First-principles data

r2SCAN+rVV10 with PBEsol's Born charges and ε∞ predicts that anatase TiO2 with 6 Zr for Ti in 8 formula units (one quasi-random cell, stress-free, space group P-1, the ideal anatase cell's axes a ≤ b, single domain at 0 K and fixed strain) (remark: this method missed its lab check) has a mean static permittivity of 22.3, a static permittivity along a of 24.0, a static permittivity along b of 26.4 and a static permittivity along c of 16.3. rev-vdW-DF2 predicts that CH₂CH* on Si-terminated t-WSi₂(112) (remark: this method missed its lab check) has a formation energy (against CH4(g) and H2(g)) of 1.65 eV. DFT-HSE06 gives oxygen vacancy (V_O) in amorphous indium gallium zinc oxide with In:Ga:Zn = 4:2:3 (N = 168 atoms, sample 3, E_F − E_CBM = 0, with respect to ½O₂) (remark: a learned potential made the glass; not checked against measurements) a formation energy at the most stable site (charge 0) of 2.34 eV. rev-vdW-DF2 predicts that H atom adsorbed on Ru(0001) at an O precoverage of 5.9 nm⁻² (slab cell with a surface area of 1.02 nm²) has a shortest bond from adsorbate H to surface Ru of 1.88 Å.